Computed values

Compound	Space group	Method	Result
SrPdSn$_2$	R$\bar{3}$m	DFT-r2SCAN	plasma frequency 4.50 eV; rms Fermi velocity 8.32 ×10⁵ m/s; resistivity times mean free path 20.5 ×10⁻¹⁶ Ω m²; lowest plasma frequency 3.45 eV; highest plasma frequency 4.95 eV; resistivity times mean free path along best axis 17.3 ×10⁻¹⁶ Ω m²
zavaritskite (BiOF)	P4/nmm	DFT-r2SCAN	distance to the next valence band 0.00 eV
EuPd2As2	I4/mmm	DFT-r2SCAN	mean Bader basin volume (Eu) 19.4 Å³; mean Bader basin volume (Pd) 18.6 Å³; mean Bader basin volume (As) 20.0 Å³
Ba$_8$RhPd$_5$	I$\bar{4}$	DFT-r2SCAN	formation energy -0.45 eV per atom
NaHg$_2$InBr$_4$	P1	DFT-HSE06	theoretical least direct gap 2.84 eV; theoretical band gap with spin-orbit coupling 2.85 eV; theoretical least direct gap with spin-orbit coupling 2.85 eV
Sc$_2$HfZn$_3$	P$\bar{3}$m1	DFT-r2SCAN	bulk modulus 95 GPa
HfTe4Cl6	P-1	r2SCAN+rVV10 shifted to the HSE06 gap	refractive index at 589 nm (at 14° from c) 0.93; refractive index at 589 nm (nearly perpendicular to the bc plane) 1.66; refractive index at 589 nm (at 30° from b) 2.22
LuFe$_4$Cm$_3$O$_{12}$	Pm	r2SCAN+U	mean Bader charge (Lu) 2.22 e; mean Bader charge (Fe) 1.88 e; mean Bader charge (Cm) 2.12 e; mean Bader charge (O) -1.34 e
PdAu$_7$	Fm$\bar{3}$m	DFT-r2SCAN	interband ε2 (3 eV) 7.2; interband ε2 (5 eV) 4.9
BaPbSi3O9	P-6c2	DFT-r2SCAN	electrons per atom (filled shells, Ba 5p) 5.9; band centre from the valence band top (filled shells, Ba 5p) -10.19 eV; electrons per atom (filled shells, Pb 6s) 0.8; band centre from the valence band top (filled shells, Pb 6s) -7.44 eV; electrons per atom (filled shells, Pb 6p) 0.9; band centre from the valence band top (filled shells, Pb 6p) -3.95 eV
Sr$_2$CoHfO$_6$	Fm$\bar{3}$m	DFT-HSE06	theoretical least direct gap 2.33 eV; theoretical band gap with spin-orbit coupling 2.31 eV
C$_{15}$H$_{12}$N$_2$O$_6$	P$\bar{1}$	r2SCAN+rVV10	nearest neighbours (C–H) 1.08 Å; nearest neighbours (C–O) 1.21 Å; nearest neighbours (O–N) 1.23 Å; nearest neighbours (C–C) 1.38 Å; nearest neighbours (C–N) 1.40 Å
Sr3Au4Al4	I-43m	DFT-r2SCAN	mean Bader basin volume (Sr) 20.3 Å³; mean Bader basin volume (Au) 39.4 Å³; mean Bader basin volume (Al) 9.8 Å³
HgCrAsO$_6$	P312	r2SCAN+U	magnetisation 0.11 T; spin polarisation at Fermi level 100 %
HfTa4Mn5	P4/mmm	DFT-r2SCAN	colour CIELAB (L*) 81; colour CIELAB (a*) 0.00; colour CIELAB (b*) -2; colour CIELAB (C*) 2
SrCaAuAl	Amm2	DFT-r2SCAN	quadrupole coupling size (Ca) 1.14 MHz; highest NQR line (Ca) 0.235 MHz; field gradient Vzz (Al) 1.57 ×10²¹ V/m²; field gradient's asymmetry (Al) 0.61; quadrupole coupling size (Al) 5.55 MHz; highest NQR line (Al) 1.57 MHz
Ba$_2$SrSb$_2$	P2$_1$/c	r2SCAN+rVV10	bulk modulus 26 GPa
Hf6MnZn5	Immm	DFT-r2SCAN	colour CIELAB (L*) 79; colour CIELAB (a*) -1; colour CIELAB (b*) 2; colour CIELAB (C*) 2
CrFeIr6	P-6m2	DFT-r2SCAN	magnetisation 0.10 T; spin polarisation at Fermi level 28 %
SrMg$_2$In$_2$	I4/mmm	DFT-r2SCAN	mean Bader basin volume (Sr) 22.4 Å³; mean Bader basin volume (Mg) 9.9 Å³; mean Bader basin volume (In) 49.2 Å³
BaIn$_{11}$Ga	C2/m	DFT-r2SCAN	mean Bader charge (Ba) 1.26 e; mean Bader charge (In) -0.09 e; mean Bader charge (Ga) -0.24 e
Zn$_3$SnSb$_3$	R$\bar{3}$	r2SCAN+rVV10	states at the Fermi level per eV per atom of its element (Zn 3d) 0.012; states at the Fermi level per eV per atom of its element (Sn 5s) 0.16; states at the Fermi level per eV per atom of its element (Sn 5p) 0.14; states at the Fermi level per eV per atom of its element (Sb 5s) 0.012; states at the Fermi level per eV per atom of its element (Sb 5p) 0.47
Ni3Te2	R32	DFT-r2SCAN	electrons per atom (filled shells, Ni 3d) 8.9; band centre from the Fermi level (filled shells, Ni 3d) -1.89 eV; electrons per atom (filled shells, Te 5s) 1.8; band centre from the Fermi level (filled shells, Te 5s) -12.55 eV; electrons per atom (filled shells, Te 5p) 4.3; band centre from the Fermi level (filled shells, Te 5p) -4.56 eV
CaCd$_2$NpO$_6$	R3	DFT-r2SCAN	theoretical band gap 2.13 eV